Q: What does r2SCAN give for Ti₅ZnSb₃ (P6₃/mcm)?
A: The real part of the dielectric function at 633 nm is 0.03 and the imaginary part of the dielectric function at 633 nm is 16.

Q: What does r2SCAN give for AcV3O9 (C2221)?
A: The closest V–O contact distance is 1.64 Å and the closest Ac–O contact distance is 2.55 Å.

Task: estimate the r2SCAN+rVV10 result for C₅H₄OS₃ (P2₁/c).
Answer: mh at 4° to [100] 11 m₀, b-axis hole mass mh,b 24 m₀ and mh at 4° to the (001) plane normal 45 m₀

Task: estimate the r2SCAN+U result for pyroxene-type iron metagermanate.
Answer: electron effective mass in a direction tilted 5 degrees from the c axis 0.35 m₀, electron effective mass along b 0.39 m₀ and electron effective mass at 5° from the normal to the bc plane 0.39 m₀